Simulation summary

With r²SCAN+rVV10, we obtain for Ba2Cd [No. 139] a plasma frequency of 3.49 eV, a rms Fermi velocity of 4.47 ×10⁵ m/s, a resistivity times mean free path of 19.0 ×10⁻¹⁶ Ω m², a lowest plasma frequency of 3.15 eV, a highest plasma frequency of 3.65 eV and a resistivity times mean free path along best axis of 17.3 ×10⁻¹⁶ Ω m².
With r²SCAN+rVV10 shifted to the HSE06 gap, we obtain for OsBr6Cl2 [No. 14] a refractive index at long wavelengths of 2.65, an electronic permittivity of 7.03, a refractive index at 589 nm of 2.73, a birefringence at long wavelengths of 1.298, a birefringence at 589 nm of 1.200 and an onset of direct absorption at 1 per μm of 1.45 eV.